Formula; Space group; Case; Functional; Result; experiment
TiPtCuAu; I4̄m2, tetragonal; -; DFT (r2SCAN); "electronic density of states near the Fermi level (within about 0.4 eV) 0.604 states/eV per atom; spin polarization ratio near the Fermi energy 24.50 %; largest on-site spin moment 0.412 μ_B"; -
MoWFe2Pt4; P4/mmm; 2 + 2 superlattice; DFT-PBEsol; "mass density 17.11 g/cc; average nearest-neighbour interatomic distance 2.688 Å; cell parameter a 2.712 Å; c lattice constant 30.92 Å; mean interatomic distance between tungsten and its 12 nearest neighbouring atoms 2.748 Å; mean interatomic distance between molybdenum and its 12 nearest neighbouring atoms 2.746 Å"; -
Mo₂W₂Ir₂PtAg; Pmm2, orthorhombic; 1 + 1 superlattice; SevenNet-0 (machine-learned potential); ΔE_f -0.15 eV atom⁻¹; -
CaMgGeSiN₄; I4̄, tetragonal; 1 + 1 superlattice; revTPSS; effective mass of electrons 0.28 m₀; -
ordered RbAlAs₀.₅P₀.₅; P2/m, monoclinic; 1 + 1 superlattice; B3PW91; calculated band-gap energy 1.54 eV; -
Mo₂C (molybdenum hemicarbide); P3̄m1, trigonal; -; MACE-MPA-0 (machine-learned potential); ΔE_f -0.09 eV atom⁻¹; Mo2C (phase not stated): formation enthalpy = -10.9 kcal/mol (298 K)
MgSnO₃ (magnesium metastannate); Cmcm, orthorhombic; -; DFT (LDA); cell volume per atom 10.5 Å³ per atom; -
Th₂SnPbS₆; Pm, monoclinic; 1 + 1 superlattice; MACE-MPA-0+D3(BJ) (machine-learned potential); cell volume per atom 24.4 Å³ per atom; -
Ti₆WIr₅; Cmmm, orthorhombic; -; DFT-PBEsol; calculated band-gap energy 0.00 eV; -
WNi3; P4/mmm; -; GAM; ΔE_f 0.11 eV atom⁻¹; -
OsRuAl₄; Pmc2₁, orthorhombic; 1 + 1 superlattice; DFT-PBEsol; cell volume per atom 13.9 Å³ per atom; -
Zr₂CoNiGe₂; P2₁/c, monoclinic; 2 + 2 superlattice; SevenNet-0 (machine-learned potential); ΔE_f -0.77 eV atom⁻¹; -
TiNbC; P-3m1; 4 + 4 superlattice; MACE-MPA-0 (machine-learned potential); cell volume per atom 13.8 Å³ per atom; -
RuC₂; Pmmn, orthorhombic; -; RPA@r2SCAN; ΔE_f 0.57 eV atom⁻¹; -
SrCaMgGa₇; P4̄m2, tetragonal; 2 + 2 superlattice; DFT (r2SCAN); ΔE_f -0.45 eV atom⁻¹; -
Zr2CuAsP; P3m1; 2 + 2 superlattice; hybrid DFT (HSE06); cell volume per atom 17.1 Å³ per atom; -